Computed values

## In₃P₂As (Pmn2₁, No. 31)
DFT-LDA results
volume per atom: 25.5 A^3/atom